According to DFT (r2SCAN), Ta2NiRh5 (space group Pbam) has a states at the Fermi level of 0.64 per eV per atom.
According to DFT (r2SCAN), intermetallic MgTi5Mn4 (space group P4/mmm, tetragonal) has a states at the Fermi level of 0.57 per eV per atom.